When the reaction [C2F3O2]* + MoCl5 → Cl* + [C2F3O2]MoCl4 at a full inhibitor layer of CF3COOH (bound by CF3COOH + OH* → C2O2F3* + H2O; 3.4 per nm²), less one molecule per cell, on amorphous SiO2 with 4.1 OH per 100 Å² of surface (1.45 nm² surface unit cell, gas-phase pressure of 10 Pa) is calculated with transition-state theory on optB88-vdW//r2SCAN+rVV10 (remark: not checked against measurements; one patch of a glass that a learned potential made; the slab has a lower form; with estimated vibrations), the base-10 logarithm of the unimolecular rate constant from the adsorbed state in s⁻¹ at 400 °C is -1.5.